tetragonal BaLa2Ag in P4mm, tetragonal | r2SCAN meta-GGA | shortest La–Ag distance: 3.22 angstrom | shortest Ba–Ag distance: 3.58 angstrom | smallest lanthanum–lanthanum separation d_min: 3.71 angstrom
rhombohedral SrCo(SO4)2 in R-3, rhombohedral | r2SCAN+U | shortest S–O distance: 1.48 angstrom | shortest Co–O distance: 2.10 angstrom | shortest Sr–O distance: 2.79 angstrom